Computed values

- Cd4Te3Se [P-43m]: PBEsol directional harmonic mean hole mass ⟨1/m_h*⟩⁻¹ 0.126 m_0